DFT results

IrCuO2 (space group P63/mmc), temperature: 300, grain: 50; Boltzmann equation in PET-MAD, on a structure that the potential relaxed and DFT didn't; mean phonon thermal conductivity κph at room temperature and 50 nm grain size from the Boltzmann transport equation with a machine-learned interatomic potential 10.81 W/m-K
Ru4ThAs12 (space group Im-3), temperature: 300, grain: 50; Boltzmann equation in PET-MAD, on a structure that the potential relaxed and DFT didn't; mean phonon thermal conductivity κph at room temperature and 50 nm grain size from the Boltzmann transport equation with a machine-learned interatomic potential 2.61 W/m-K